| Crystal | Symmetry | System | Theory | Remark | Result |
|---|---|---|---|---|---|
| N on Se's site beside N on Se's site in the same plane in free-standing monolayer 2H-WSe2 | - | - | rev-vdW-DF2 | not checked against measurements | pair binding energy (neutral defects, energy released on pairing) 0.29 eV |
| free-standing 2H-MoS2 monolayer containing Sn_Mo beside V_S | - | - | hybrid DFT (HSE06) | not checked against measurements | pair binding energy (neutral defects, energy released on pairing) 1.19 eV |
| Nb substitution at W paired with a neighbouring H adatom, free-standing 2D 2H-WS2 | - | - | rev-vdW-DF2 | the same atoms are lower as another defect; not checked against measurements | pair binding energy (neutral defects, energy released on pairing) 1.56 eV |
| calcium disilicide | R-3m, rhombohedral | Ca-Si divacancy | RPBE | not checked against measurements | pair binding energy (Si vacancy and Ca vacancy, energy released on pairing) -0.19 eV |